Calculated properties

A H interstitial adjacent to O-site C in monoclinic HfO2 in P21/c (charge 0, spin 1/2, on the O site with 3 Hf at a mean 2.08 Å, about C1 symmetry, nucleus: O with 4 Hf at 2.12 to 2.25 Å, 2.62 Å from the atom with the most spin) was studied in HSE06 hybrid DFT (remark: this charge is never the stable one), where its isotropic part of the ¹⁷O hyperfine tensor equals -7.48 MHz, its electron–nuclear dipolar coupling constant T for ¹⁷O (A∥ = A_iso + 2T) equals -3.74 MHz, its electric quadrupole interaction constant eQV_zz/h of O-17 equals -0.68 MHz, its η_EFG equals 0.53, its spin density integrated over the atom's Voronoi cell equals 0.022 electrons and its local s-channel spin population (PAW-sphere projection) equals 0.001 electrons. Si-site Nb in alpha-quartz SiO2 (charge -1, spin 1, about C2 symmetry, nucleus: O with 2 Si at 1.60 to 1.63 Å, 3.52 Å from the atom with the most spin, mean of 2 alike) was studied in PBEsol on HSE06 geometries, where its isotropic part of the ¹⁷O hyperfine tensor equals -7.28 MHz, its electron–nuclear dipolar coupling constant T for ¹⁷O (A∥ = A_iso + 2T) equals -0.33 MHz, its electric quadrupole interaction constant eQV_zz/h of O-17 equals -5.06 MHz and its spin density integrated over the atom's Voronoi cell equals 0.017 electrons.